monoclinic SrMg$_{2}$F$_{6}$ [C2/m] was studied in SevenNet-0 (machine-learned potential), where its volume per atom equals 15 Å³/atom.